Calculated properties

* isolated neutral Na–Cu atom pair, most stable electronic state found: scalar-relativistic r2SCAN ε_HOMO(R = 1 Å) -3.46 eV, ε_HOMO(R = 1.1 Å) -3.56 eV, ε_HOMO(R = 1.2 Å) -3.71 eV, ε_HOMO(R = 1.3 Å) -3.86 eV, ε_HOMO(R = 1.4 Å) -4.01 eV, ε_HOMO(R = 1.5 Å) -4.15 eV